Computed values

the reaction Ru(C2H4)Cp(CO)2* → RuCp(CO)2* + C2H4* on Ru(0001) was studied in harmonic transition-state theory on r2SCAN+rVV10//rev-vdW-DF2 (remark: the same calculation in rev-vdW-DF2 missed its lab check on barriers; the path may rise further; only an estimate, as no saddle converged), where its lg(k_rev/s⁻¹) at 300 °C, site-normalised, unit coverages equals 6.3.